Simulation summary

tetragonal SnTe3 in P4/mmm, #123
functional: LDA (VWN)
calculated band gap: 0.00 eV

tetragonal Ni2TiZrSi2 in P-4m2, #115
functional: HSE06
formation energy: -0.85 eV per atom

monoclinic SnCaAg2O4 in P2/m, #10
functional: PBEsol
formation energy: -1.37 eV per atom

trigonal Ta2GeSeTe in P3m1, #156
functional: rev-vdW-DF2
formation energy: -0.32 eV per atom

Ta8Ru3Zn in P4/mmm, at 8 GPa
functional: r2SCAN
lattice constant a: 3.180 Å
lattice constant c: 18.94 Å
density: 15.74 g/cm³
mean distance to the nearest neighbour: 2.724 Å
shortest distance from Ta to its first shell of neighbours: 2.689 Å
longest distance from Ta to its first shell of neighbours: 3.229 Å

In3CdBi in P21/m
functional: HSE06
calculated band gap: 0.00 eV

Pd4Ag5 in C2/m
functional: SCAN
volume: 16.0 Å³ per atom

Sr2CdGeN in P21/m
functional: HSE06
remark: without LO-TO splitting
highest zone-center phonon frequency: 481 cm⁻¹

W5Se8Te2 in P3m1, on the lattice of Pt5Se8Te2
functional: HSE06
density of states within about 0.4 eV of the Fermi level: 0.454 states/eV per atom

orthorhombic Co2RhNiMg4Sb4 in I222, #23
functional: PBEsol
formation energy: -0.34 eV per atom

NiAs-type magnesium telluride in P63/mmc, #194, under uniaxial strain of +0.5% in the [1-100] direction
functional: HLE17
hole mass (harmonic mean over directions): 0.389 m_e

tetragonal Ag8Ni in I4/mmm, #139, [001], [100] shear strain component = +4.5%
functional: SCAN
density of states within about 0.2 eV of the Fermi level: 0.320 states/eV per atom